Simulation summary

Compound  Symmetry  System  Theory  Remark  Result
Cs₂SnTe₄Zn  #121  (100) surface, 9.0 Å thick  HSE12s+SOC  -  VBM depth below vacuum 5.50 eV
Ti4Cu2O  Fd-3m  Ta substituting for Cu, 1 in 8  PBEsol  -  density of states within about 0.4 eV of the Fermi energy 0.892 states/eV per atom; total magnetic moment per cell 0.000 μB; maximum local spin moment 0.000 μB
AgAl₃Ga₂  #12  -  PET-OMAD-S (machine-learned potential)  -  V/N 16.5 Å3/atom
CuNi₅  #123  (110) surface, 3.5 Å thick  r2SCAN+rVV10  -  work function 4.99 eV
Mg₃O₄Zn  #129  (100) surface, 7.5 Å thick  PBEsol+D3(BJ)  -  VBM depth below vacuum 4.10 eV
Ag₂Au₂Ga  #15  -  PBEsol  -  density of states within about 0.4 eV of the Fermi energy 0.302 states/eV per atom
O₄Y₂Zn  #12  Hf at the Y position (site 2 of 2), 1-in-8 replacement  r2SCAN  doubtful: two programs disagree under PBEsol  substitution energy E_sub 0.85 eV
Cd2STe  I-42d  neutral Cd interstitial, 40-atom cell  HSE06  -  max. displacement of host atoms 0.300 Å
Ag₂CaZn₂  #139  -  optB86b-vdW  -  density of states within about 0.4 eV of the Fermi energy 0.437 states/eV per atom
BrN₃Pb  #62  -  PET-MAD-S 1.6 (machine-learned potential)  -  softest optical mode frequency at q = 0 (negative if unstable) 19.50 1/cm
As₂Co₄Hf  #136  Sn at the As position, 1-in-8 replacement  r2SCAN  -  substitution energy E_sub 1.70 eV
I₁₀NiY₆  #2  Ti at the Y position (site 1 of 3), 1-in-12 replacement  HSE06  doubtful: it includes the strain energy of another functional's geometry  substitution energy E_sub 1.63 eV